According to r2SCAN+rVV10, GaEt3 adsorbed on bare Cu2O(111) (adsorbed as the whole molecule, 0.81 per square nanometre) (remark: not checked against measurements; partly dissociated, with a bond stretched by over 18%; at best metastable, as a reacted form is lower in r2SCAN+rVV10) has an energy of adsorption, negative when adsorption is favorable of -2.05 eV.
At the RPBE//rev-vdW-DF2 level, the surface step HCl_ads → Cl_ads + H_ads on NiSi2(111) (Si-terminated) with 15.6 Ni per nm² preadsorbed (lateral cell area: 1.15 nm²) (remark: it binds differently on the clean surface) shows a difference in gas-referenced transition-state energy between the covered and clean surfaces (covered − clean) of -0.30 eV.
According to HISS, a Ga vacancy near the interface of Al2O3 on As-terminated In0.5Ga0.5As(001) (8.4 Å into the In0.5Ga0.5As from interface 2, the lower As-terminated (001) face of In0.5Ga0.5As against Al2O3, at a site bonded to 4 As, Fermi level at the VBM of In0.5Ga0.5As, against α-Ga) (remark: one site in one model; the defect moves or rebonds away from this site; not converged with the cell's size; a hybrid's energy for a metal is a doubtful reference; not checked against measurements) has a formation energy (q = +1) of 2.79 eV.
According to harmonic transition-state theory on optB88-vdW//rev-vdW-DF2, the reaction CH3CH(CH3)OH* → CH3C(CH3)OH* + H* on Ru(0001) precovered with 2.0 CH2CHCHCH2 per nm² (1.02 nm² cell) (remark: the same calculation in rev-vdW-DF2 missed its lab check on clean surfaces' barriers; any barrier to entering the layer is left out; may be too fast, as any rise to the separated fragments isn't counted) has a decadic logarithm of the reactive sticking coefficient at 300 °C in the absence of blocking by the layer of -5.1.